Simulation summary

compound  space group  case  method  remark  result
4H-SiC  P63mc  Si on C's site next to vanadium (V, which isn't a vacancy) on Si's site, in its lowest form at each charge  HSE06 hybrid DFT  not checked against measurements  transition level above the valence band top at a hydrostatic volume change of -1.5% (+1/0) 1.424 eV; transition level above the valence band top at a hydrostatic volume change of +1.5% (+1/0) 1.345 eV; transition level above the valence band top at -2% biaxial strain in the (001) plane (+1/0) 1.363 eV; transition level above the valence band top at +2% biaxial strain in the (001) plane (+1/0) 1.223 eV; transition level above the valence band top at -1% strain under uniaxial stress along [100] in the most favourable orientation (+1/0) 1.328 eV; transition level above the valence band top at +1% strain under uniaxial stress along [100] in the most favourable orientation (+1/0) 1.335 eV
MgO  -  Ti_Mg-N_O complex, in its lowest form at each charge  HSE06 hybrid DFT  the supercell may bias an open shell's anisotropy; not checked against measurements  transition level above the valence band top at a hydrostatic volume change of -1.5% (0/-1) 6.177 eV; transition level above the valence band top at a hydrostatic volume change of +1.5% (0/-1) 6.048 eV; transition level above the valence band top at -2% biaxial strain in the (001) plane in the most favourable orientation (0/-1) 6.157 eV; transition level above the valence band top at +2% biaxial strain in the (001) plane in the most favourable orientation (0/-1) 5.979 eV; transition level above the valence band top at -1% strain under uniaxial stress along [110] in the most favourable orientation (0/-1) 6.102 eV; transition level above the valence band top at +1% strain under uniaxial stress along [110] in the most favourable orientation (0/-1) 6.041 eV